Calculated properties

compound & symmetry & functional & ΔE relative to P-6m2 [meV per atom] \\
\hline
tetragonal HfTe & I4$_1$md & DFT (r2SCAN) & 25.45 \\
tetragonal BRu & I4$_1$md & PET-OMat-S (machine-learned potential) & 64.17 \\